First-principles data

tetragonal ZnCo₂Si(102) (No. 123), no spin
functional: GGA-PBEsol
surface energy: 2.0 J/m²

orthorhombic Sn₂AgSe₃(010) (No. 71)
functional: r2SCAN+rVV10
surface energy: 0.4 J/m²

UB4 (P4/mbm), (221) surface
functional: r²SCAN
surface energy: 2.1 J/m²

ε-TiO(112̄0)
functional: r²SCAN
surface energy: 1.9 J/m²

Zr2Fe3Ge (P63/mmc), (20-21) surface
functional: r²SCAN
surface energy: 2.2 J/m²

Fe2CuGe2 (Pmma), (211) surface
functional: r²SCAN
surface energy: 1.5 J/m²

eta-Ta₂N₃(100)
functional: GGA-PBEsol
surface energy: 2.0 J/m²

Hf15ReO32 (P1), (1-11) surface
functional: r²SCAN
surface energy: 1.6 J/m²

orthorhombic TiZr₂N(105) (No. 71)
functional: r²SCAN
surface energy: 1.9 J/m²

tetragonal GaZnZr₆(001) (No. 123)
functional: r²SCAN
surface energy: 1.7 J/m²

monoclinic Hg₇SrCs₁₆I₈Br₂₄(010) (No. 8)
functional: r²SCAN
remark: perhaps lowered by a distortion
surface energy: 0.2 J/m²

hexagonal Y₂CSe(101̄1) (No. 194)
functional: r2SCAN+rVV10
surface energy: 1.5 J/m²

rhombohedral Pb₃As₂O₈(0001) (No. 166)
functional: r²SCAN
surface energy: 0.3 J/m²

monoclinic ZnCu₂GeTe₂S₂(001) (No. 5)
functional: r2SCAN+rVV10
surface energy: 0.5 J/m²

Cs2SiS3 (C2/m), (110) surface
functional: r²SCAN
surface energy: 0.2 J/m²

monoclinic ordered Hf₀.₅Zr₀.₅O₂(111) (No. 4)
functional: r²SCAN
surface energy: 1.4 J/m²